When a Ga atom (neighbours O at 1.81, 1.84, 1.85 and 1.91 Å; nearest metal In at 3.10 Å; 2.43 Å from the defect) at interstitial H (charge +1; as a hydroxyl; nearest metals Ga at 2.4 Å, Zn at 2.5 Å, In at 2.9 Å, Zn at 3.0 Å and Ga at 3.3 Å) in non-crystalline InGaZnO4 formed by cooling at 3 kelvin per picosecond is calculated with HSE06 on r²SCAN geometries (remark: such values missed their lab check; a learned potential made the glass; the sign means little, as η is near 1), the quadrupole coupling C_Q of ⁷¹Ga is -17.1 MHz and the field-gradient asymmetry η is 0.92.
When a Ga atom (bonded to 4 O at 1.82 to 1.92 Å) in amorphous In-Ga mixed oxide with a molar In-to-Ga ratio of 1:2 (pristine, quenched model 8) is calculated with HSE06 on r²SCAN geometries (remark: such values missed their lab check; a learned potential made the glass), the quadrupole coupling C_Q of ⁷¹Ga is -15.3 MHz.
When a Ga atom (with a share of the trapped electrons; neighbours O at 1.90, 1.92 and 1.92 Å; nearest metal Ga at 2.60 Å; 2.77 Å from the defect) at an O vacancy holding one H (charge -1; as H on metal; the missing O was bonded to 1 In and 2 Ga; nearest metals Ga at 1.8 Å, Ga at 2.0 Å, In at 2.4 Å, Ga at 2.8 Å and In at 3.1 Å) in amorphous In-Ga mixed oxide with a molar In-to-Ga ratio of 2:1 is calculated with LAK on r²SCAN geometries (remark: such values missed their lab check; a learned potential made the glass; it may ionize in a larger cell; metals trap two of the electrons, and in HSE06 such forms are almost never as stable as charge +1; the sign means little, as η is near 1), the quadrupole coupling C_Q of ⁷¹Ga is -17.2 MHz and the field-gradient asymmetry η is 0.94.
We ran HSE06 on r²SCAN geometries on a Ga atom (bonded to 4 O at 1.81 to 1.85 Å) in a-In–Ga–Zn–O with cation ratio In:Ga:Zn = 1:4:1 (pristine, quenched model 6) (remark: such values missed their lab check; a learned potential made the glass) and found that its quadrupole coupling C_Q of ⁷¹Ga is 21.1 MHz.
When a Ga atom (bonded to 4 O at 1.79 to 1.91 Å) (the higher in coupling of 2 such) in amorphous In-Ga mixed oxide with a molar In-to-Ga ratio of 1:5 (pristine, quenched model 4) is calculated with HSE06 on r²SCAN geometries (remark: such values missed their lab check; a learned potential made the glass), the quadrupole coupling C_Q of ⁷¹Ga is 29.1 MHz.
When a Ga atom (bonded to 4 O; 3.72 Å from the defect) at interstitial H (charge -1; as a hydroxyl; nearest metals Ga at 2.3 Å, Ga at 2.3 Å, Ga at 2.7 Å, In at 2.8 Å and In at 2.9 Å) in a-In–Ga–Zn–O with cation ratio In:Ga:Zn = 2:3:1 is calculated with LAK on r²SCAN geometries (remark: such values missed their lab check; a learned potential made the glass; metals trap two of the electrons, and in HSE06 such forms are almost never as stable as charge +1), the quadrupole coupling C_Q of ⁷¹Ga is 19.2 MHz.
We ran HSE06 on r²SCAN geometries on a Ga atom (bonded to 5 O; 2.52 Å from the defect) at an O vacancy (charge +2; the missing O was bonded to 2 Ga and 1 Zn; nearest metals Zn at 2.4 Å, Ga at 2.5 Å, Ga at 2.8 Å, Ga at 2.9 Å and Zn at 3.3 Å) in amorphous Ga-Zn oxide (Ga:Zn = 2:1) (remark: such values missed their lab check; a learned potential made the glass) and found that its quadrupole coupling C_Q of ⁷¹Ga is 25.3 MHz.
When a Ga atom (bonded to 4 O; 3.67 Å from the defect) at interstitial H (charge +1; as a hydroxyl; nearest metals Ga at 2.4 Å, Ga at 2.7 Å, Ga at 3.1 Å, Ga at 3.3 Å and Ga at 3.3 Å) in amorphous-phase Ga2O3 is calculated with DFT (r2SCAN) (remark: such values missed their lab check; a learned potential made the glass), the quadrupole coupling C_Q of ⁷¹Ga is 13.0 MHz and the field-gradient asymmetry η is 0.27.